First-principles data

Ge at the Σ11 (332)[1-10] symmetric tilt grain boundary in bcc Mo (one solute atom per 0.93 nm²) was studied in r2SCAN (remark: not checked against measurements), where its free-surface segregation energy from a substitutional site in bulk Mo (negative if bound) (solute at its most stable site on either fracture surface) equals -1.98 eV. Within HSE06, Ti-site Tc in rutile TiO$_2$ (space group P4$_2$/mnm, No. 136) (charge -2, spin 3/2, about Cs symmetry) (remark: this charge is never the stable one) is found to have a net spin on all the O atoms of 0.36 electrons, a net spin on all the Tc atoms of 1.69 electrons and a net spin on all the Ti atoms of 0.95 electrons. Within PBEsol, the band of the O-H stretch of hydrogen-bonded OH bonded to Ge (mixed with the O-H stretch of hydrogen-bonded OH bonded to Si; the lower in wavenumber of 2 such; one mode per cell) at the reacting site before the step Ge-O-H* + Hf(NMe2)4 → Ge-O-Hf(NMe2)3* + HNMe2 (earlier: GeCl4 binds at O-H and loses Cl as HCl, then H2O replaces the grafted group's Cl with OH, releasing HCl (three times)) on SiO$_2$(101) (α-cristobalite, 4.9 single silanols/nm²) (1.6 nm² cell) (remark: such values missed their lab check in r2SCAN+rVV10) is found to have a harmonic wavenumber of 3005 cm-1. Interstitial N next to interstitial N in wurtzite AlN (space group P63mc) (charge -1, spin 1/2, about C1 symmetry, nucleus: Al with 5 N at 1.90 to 2.00 Å, 1.91 Å from the atom with the most spin) was studied in HSE06, where its net spin on the atom (in its Voronoi cell) equals 0.007 electrons, its net s spin on the atom (in its PAW sphere) equals 0.001 electrons, its net p spin on the atom (in its PAW sphere) equals 0.004 electrons and its net d spin on the atom (in its PAW sphere) equals 0.003 electrons. An O atom (bonded to 2 Si at 1.64 Å with an angle of 138°; 2.5 Å from the defect's centre; 0.1 Å into the Si0.75Ge0.25 from the Si0.75Ge0.25/SiO2 interface at the channel's lower face) at interstitial H (charge 0; spin moment 1 μB; 1.4 Å into the amorphous SiO2 from the Si0.75Ge0.25/SiO2 interface at the channel's lower face) in a stack of HfO$_2$/SiO$_2$ on (001) Si$_{0.75}$Ge$_{0.25}$ coherently strained to silicon was studied in PBEsol ΔSCF on HSE06 geometries (remark: atoms' shifts narrowly missed their lab check; one small model of the interface; the alloy is an ordered stand-in; the mean of any spin-split line; includes this model's interface dipole), where its core-level O 1s binding-energy shift (relative to the mean line inside the amorphous SiO2 on the channel's upper face without the defect) equals -1.16 eV. the gas-phase TS for protolytic formation of MoO(CH$_3$S)Cl$_3$ from MoOCl$_4$ and CH$_3$SH with release of HCl (singlet path) was studied in ωB97X-D3(BJ), where its H-Cl distance (forming bond) equals 1.58 Å and its H-Cl Mayer bond order (forming bond) equals 0.44. Within r2SCAN, S on O's site next to Ta on Hf's site in monoclinic HfO2 (space group P21/c) (in its lowest form at each charge) (remark: not checked against measurements) is found to have a transition level above valence band (0/-1) of 4.07 eV, a pressure coefficient of the transition level's height above the valence band (0/-1) of 18 meV/GPa and a pressure coefficient of the transition level's depth below the conduction band (0/-1) of -13 meV/GPa. the scission of the Si-N bond of Si(NH$_2$)F$_2$-NHSiH$_3$ (a Si3N4 model cluster) by H$_2$F$_3$⁻ in aqueous solution (3 further explicit waters, etchant at 1 mol/L, associative path) was studied in LC-ωPBE-D3(BJ)/SMD//B3LYP-D4 (remark: this method missed its lab check), where its Gibbs energy of the reactant complex relative to the separated reactants (25 °C) equals 32.2 kJ/mol, its Gibbs energy of the first transition state relative to the separated reactants (Si-F forms and H transfer, 25 °C) equals 40.2 kJ/mol, its Gibbs energy of the first intermediate relative to the separated reactants (adduct, 25 °C) equals 2.4 kJ/mol, its Gibbs energy of the second transition state relative to the separated reactants (3 H transfers, 25 °C) equals 15.7 kJ/mol, its Gibbs energy of the second intermediate relative to the separated reactants (adduct, 25 °C) equals -39.3 kJ/mol and its Gibbs energy of the third transition state relative to the separated reactants (Si-O forms, 25 °C) equals -7.6 kJ/mol. Within binary-encounter-Bethe (BEB) theory on G0W0 levels//ωB97X-D3(BJ), gaseous SeMe(OSiMe3) (name: methyl(trimethylsiloxo)selenium) (remark: not checked against measurements) is found to have an electron energy at the peak of the ionization cross section of 70 eV. An In atom (bonded to 5 O; 3.25 Å from the defect) at interstitial H (charge +1; as a hydroxyl; nearest metals Zn at 2.5 Å, In at 2.6 Å, In at 2.6 Å, In at 3.3 Å and Zn at 3.4 Å) in amorphous In-Ga-Zn oxide (In:Ga:Zn = 4:1:1) was studied in r2SCAN (remark: not checked against measurements; a learned potential made the glass; without the cell's charged background, about 0.2 eV higher per unit of positive charge; with the core hole its sign may differ), where its initial-state In 1s binding-energy shift (relative to its element's mean in the defect-free film) equals 0.05 eV and its initial-state In 1s binding-energy shift (relative to the same atom without the defect) equals 0.02 eV. polar o-Hf$_{0.5}$Zr$_{0.5}$O$_2$ co-doped on the cation sublattice with Zn (6.25%) and W (6.25%) (stress-free, one quasi-random Hf14Zr14Zn2W2O64 cell, lowest unconstrained path found for polarization reversal in 32 formula units) was studied in r²SCAN+rVV10, where its volume per cation site (at the transition state) equals 33.33 Å³ and its computed band gap (at the transition state) equals 3.20 eV. Ge-site Ni in rutile GeO$_2$ (charge -2, spin 1, about D2h symmetry, nucleus: O with 2 Ge at 1.80 Å and 1 Ni at 2.00 Å, 2.0 Å from the atom with the most spin, mean of 2 alike) was studied in PBEsol on HSE06 geometries, where its isotropic ¹⁷O hyperfine coupling a equals -45.9 MHz, its axial ¹⁷O hyperfine coupling b (A∥ = a + 2b) equals -3.77 MHz, its quadrupole coupling eQVzz/h of ¹⁷O equals 7.48 MHz and its net spin on the atom (in its Voronoi cell) equals 0.043 electrons. Within r²SCAN+rVV10, perovskite SrTiO$_3$ with 1 In and 1 Nb both substituting for Ti per 8 formula units (lowest arrangement found, stress-free, space group P1, pseudocubic axes a ≤ b ≤ c) (remark: this method missed its lab check; the cell is polar, so this may be a frozen ferroelectric's response; omits the quantum motion that keeps real SrTiO3 non-polar) is found to have a soft-mode frequency along a of 46 cm-1, a soft-mode frequency along b of 153 cm-1, a soft-mode frequency along c of 75 cm-1, a soft-mode share of the ionic permittivity along a of 0.11, a soft-mode share of the ionic permittivity along b of 0.18 and a soft-mode share of the ionic permittivity along c of 0.13. Within ωB97X-D3(BJ), the vapor-phase conversion of Pt(CH$_3$)$_2$(CO)$_2$ and GeH$_4$ into PtH(CH$_3$)(CO)$_2$ and GeH$_3$CH$_3$ by exchange of ligands is found to have a Pt-C distance (reacting bond in the first reactant) of 2.09 Å, a Pt-C Mayer bond order (reacting bond in the first reactant) of 0.88, a Hirshfeld charge on the Pt in the first reactant of 0.27 e, a Ge-H distance (reacting bond in the second reactant) of 1.53 Å, a Ge-H Mayer bond order (reacting bond in the second reactant) of 0.96 and a Hirshfeld charge on the Ge in the second reactant of 0.24 e. Zn-site As in Mg1 Se2 Zn1 (space group P$\bar{4}$m2, No. 115) (an ordered alloy) was studied in HSE06, where its zero phonon line (hole capture at charge 0) equals 1.89 eV, its relaxation energy (hole capture at charge 0) equals 1.01 eV, its mean phonon energy (hole capture at charge 0) equals 17 meV, its lower bound on the Huang Rhys factor (hole capture at charge 0) equals 60.3, its classical barrier to nonradiative capture (hole capture at charge 0) equals 0.19 eV and its emission peak if radiative (hole capture at charge 0) equals 0.89 eV. Within r2SCAN, nickel impurity atoms dissolved in Pd2 Si1 (space group P$\bar{6}$2m, No. 189) (rich limits set by the pure elements or spontaneous vacancies, ignoring other compounds) (remark: this method missed its lab check) is found to have an equilibrium activation energy of diffusion by Pd vacancies, from its most stable site (Pd-rich) of 3.07 eV and an equilibrium activation energy of diffusion by Pd vacancies, from its most stable site (Si-rich) of 1.62 eV. a free-standing (100) film of 6 cation layers cut from polar orthorhombic (Pca21) ZrO2 (polar axis c, with 1 H2O taken up on each face per 26 Å² cell) was studied in r²SCAN+rVV10 (remark: not checked against measurements; the bare film is only metastable; sensitive to the arrangement of H), where its change in ionisation energy from the bare film (from the bulk band edge, mean of both faces) equals -0.61 eV. Within RPBE on r²SCAN geometries, vacancy-mediated Nb diffusion in B2 Zr1 (space group P6/mmm, No. 191) (on Zr's site, paired with a vacancy of Zr) (remark: the same calculation in r2SCAN missed its lab check; may not be converged with the cell's size) is found to have an activation energy of diffusion at a fixed vacancy concentration of 6.18 eV. Within ωB97M-V//r²SCAN+rVV10, Si2Cl6 adsorbed on bare GaN(10-10) (coverage 1.01 per nm², reacted: split into Si2Cl4 (on Ga and N) and 2 × Cl (on Ga), 2 Si-Cl bonds opened) (remark: not checked against measurements; other products may be lower) is found to have a reactive adsorption energy from the gas (negative if exothermic) of -5.55 eV. Within r²SCAN+rVV10, a neutral N atom on Ge's site in clean germanium (001) 2×1 surface under an equibiaxial in-plane strain of −3.0% (1.20 nm² cell) (remark: this method missed its lab check; includes a rearrangement of the surface; may include the trapping of the dopant's carrier) is found to have a segregation energy from the ninth atomic layer to the second atomic layer (negative if favourable) of -1.21 eV and a segregation energy from the ninth atomic layer to the third atomic layer (under a dimer row) (negative if favourable) of -1.25 eV. Within r2SCAN, N_C at the C core of the Frank partial bounding an intrinsic stacking fault in C1 Si1 (space group P6$_3$mc, No. 186) (4H polytype, Burgers vector 1/4[0001], line along ⟨11-20⟩, fault plane (0001), lowest core structure found, one defect per 12.3 Å of line) (remark: this method missed its lab check in Si) is found to have a binding energy to the dislocation (positive if they attract, Fermi level 0.57 eV above the valence band) of 0.82 eV and a binding energy to the dislocation (positive if they attract, Fermi level 1.74 eV above the valence band) of 0.82 eV. Within r²SCAN+rVV10, TiO$_2$ in the rutile structure with Ti partially replaced by Ga and Sb (1 and 1, respectively, in 16 formula units) (lowest arrangement found, stress-free, space group Fmm2, the ideal rutile cell's axes a ≤ b) (remark: not checked against measurements; the cell is polar, so this may be a frozen ferroelectric's response; undoped rutile TiO2 comes out much too soft; includes local shifts around the defects) is found to have an ionic polarization from formal charges of 1.4 μC/cm². Within LAK ΔSCF on r²SCAN geometries, a Ga atom (with a share of the trapped electrons; neighbours O at 1.93, 1.97, 2.05 and 2.09 Å; nearest metal Ga at 2.54 Å; 1.73 Å from the defect) at an O vacancy (charge 0; the missing O was bonded to 2 Ga; nearest metals Ga at 1.7 Å, Ga at 1.7 Å, Zn at 2.7 Å, Ga at 2.9 Å and Zn at 3.1 Å) in amorphous In-Ga-Zn oxide (In:Ga:Zn = 1:4:1) (remark: not checked against measurements; a learned potential made the glass) is found to have a core-level Ga 2p binding-energy shift (relative to its element's mean in the defect-free film) of -0.40 eV. Within HISS, an Al–O defect pair ($\mathrm{Al_{Ga}}$–$\mathrm{O_{i}}$) in Ga1 In1 O4 Zn1 (space group P2/m, No. 10) (with its cations ordered, net spin 1 μB at charge +1 and 0 μB at charge 0) (remark: this method missed its lab check) is found to have a transition level above valence band (+1/0) of 1.19 eV and a transition level below conduction band (+1/0) of 2.85 eV. Within rev-vdW-DF2, the saddle point for S diffusing into stepped Rh(211) (1.4 S atoms/nm², between its most stable site on the surface and that up to 2.15 Å deep) (remark: the saddle leads to a state with a displaced host atom) is found to have a height of S above the clean surface's top atoms of -1.09 Å, a distance from S to the nearest Rh of 2.13 Å and a Bader charge of S of -0.23 e. Within rev-vdW-DF2, the band of the twist of CH2 bonded to C and N (mixed with the wag of CH2 bonded to C and N; 3 modes per cell) at the reacting site after the step N-H* + Hf(NEtMe)4 → N-Hf(NEtMe)3* + HNEtMe on Si(100)-2×1 saturated with one NH$_2$ and one H per dimer (NH$_2$ groups aligned on one side of the row) (1.2 nm² cell) (remark: not checked against measurements; the product may have lower forms) is found to have an infrared intensity (per cell, field normal to the surface) of 4.0 km/mol. A N–O defect pair ($\mathrm{N_{B}}$–$\mathrm{O_{N}}$) in h-BN (space group P6$_3$/mmc, No. 194) (at the measured lattice, charge 0, Cs symmetry, atom: the defect's N, with 2 N as neighbours) was studied in r2SCAN, where its single-atom (Einstein) wavenumber (stiffest axis, with all other atoms held) equals 802 cm-1, its single-atom (Einstein) wavenumber (middle axis, with all other atoms held) equals 778 cm-1 and its single-atom (Einstein) wavenumber (softest axis, with all other atoms held) equals 446 cm-1. S diffusing interstitially in Rh1 Si1 (space group Pnma, No. 62) (on the way S takes a site of Si and pushes that atom out, in the slowest direction, along [100]) was studied in r²SCAN + harmonic transition-state theory (remark: not checked against measurements; most of the impurity would be trapped at vacancies, so a measured diffusivity would be lower), where its log10 of the diffusivity in m²/s (100 °C) equals -25.7, its log10 of the diffusivity in m²/s (400 °C) equals -16.8, its log10 of the diffusivity in m²/s (800 °C) equals -12.7, its activation energy of diffusion (Arrhenius slope at 400 °C) equals 1.47 eV and its log10 of the diffusion prefactor D0 in m²/s (400 °C) equals -5.7. Within optB86b-vdW on r²SCAN geometries, vacancy-mediated Zr diffusion in Ru1 Ti1 (space group Pm$\bar{3}$m, No. 221) (on Ti's site, paired with a vacancy of Ti, rich limits set by the pure elements or spontaneous vacancies, ignoring other compounds) (remark: the same calculation in r2SCAN missed its lab check; an upper bound; diffusion in real samples may be far faster) is found to have an activation energy of diffusion with equilibrium vacancies (Ru-rich) of 4.33 eV and an activation energy of diffusion with equilibrium vacancies (Ti-rich) of 5.86 eV. Within r²SCAN+rVV10, the reaction Ge-Ge + NH3 → Ge-NH2 + H-Ge of one molecule with one Ge-Ge bond in glassy GeSe (at one 2.47 Å bond picked as typical, with the attacked Ge bonded to 2 Se and 2 Ge, and the leaving Ge to 2 Se and 2 Ge at angles of 91°, 102° and 151° to the bond, before the molecule comes) (remark: a learned potential made the glass) is found to have a Bader charge of the attacked Ge of 0.53 e and a Bader charge of the leaving Ge of 0.52 e. A W–O defect pair ($\mathrm{W_{In}}$–$\mathrm{O_{i}}$) in c-In$_2$O$_3$ (charge +3, C1 symmetry) was studied in PBEsol at r²SCAN's lattice, where its bond length O-O (at the defect) equals 1.455 Å. Within PBEsol, rutile TiO2 with 4 Zn for Ti and 8 Sb for Ti in 12 formula units (lowest arrangement found, stress-free, space group P42/mnm, the ideal rutile cell's axes a ≤ b) (remark: the same calculation in PBEsol on the r2SCAN+rVV10 structure missed its lab check; the gap is narrow, which makes responses unsure) is found to have an optical permittivity along a of 4.77, an optical permittivity along b of 4.77 and an optical permittivity along c of 5.08.